Computed values

[Boltzmann equation in r2SCAN] BaGd2S4 (Pnma, no. 62) (remark: without scattering by spins): highest-to-lowest directional ratio of lattice thermal conductivity κl at 300 K obtained by solving the BTE with r2SCAN force constants = 2.23, minimum principal component of κph(300 K) from the BTE at the r²SCAN level = 2.00 W/m·K, r²SCAN-calculated mean κph at 300 K = 2.93 W/m·K
[r2SCAN+rVV10] NbI2Br2(013) surface (Immm, no. 71): surface energy σ = 0.16 J/m^2
[r2SCAN+rVV10] Ca4Au5Ge3 (Pm, no. 6): average volume per atom = 21.1 A^3/atom
[r²SCAN] Y6TeO12 (R-3, no. 148): average volume per atom = 13.6 A^3/atom